Calculations on a bilayer of α-In2Se3 (fourfold side down) on α-In2Se3 (fourfold side up) with its upper layer shifted 1/6 of the cell's long diagonal from AcBbA AbBcA stacking (sites lettered from the bottom, anions in capitals, AcBbA BcCaB is at 1/3) with r²SCAN+rVV10 (remark: not checked against measurements; a layer's own planes slip at some shifts, so it may keep its form only by symmetry) yield a stacking energy relative to AcBbA BcCaB of 49.78 meV per unit cell, an interlayer spacing d (between the facing atomic planes) of 3.373 Å and an electrostatic potential difference (vacuum above minus vacuum below) of -34.2 mV.